First-principles data

crystal  space group  system  method  remark  result  measured
PdAl2  Fm-3m  at 16 GPa  MS-B86bl  -  density of states within about 0.2 eV of the Fermi level 0.354 states/eV per atom; mean Fermi velocity 11.09 10⁵ m/s  -
Ir2NiCuAl6  Amm2  -  WC  -  density of states within about 0.2 eV of the Fermi level 0.338 states/eV per atom  -
Fe3Sn2  R-3m  +3% uniaxial strain along [0001]  GGA-PBEsol  -  density of states within about 0.2 eV of the Fermi level 0.532 states/eV per atom; spin polarisation near the Fermi level 7.74 %; largest spin moment on one atom 2.077 μB; energy relative to the unstrained cell 6.843 meV/atom; uniaxial stress, positive in tension 4.990 GPa  unstrained Fe3Sn2 (rhombohedral, R-3m): ordered moment 2.02 μB (for Fe, 4.2 K)
neptunium tetrabromide  I41/amd  -  GGA-PBEsol  doubtful  density of states within about 0.2 eV of the Fermi level 1.504 states/eV per atom; spin polarisation near the Fermi level 100 %  -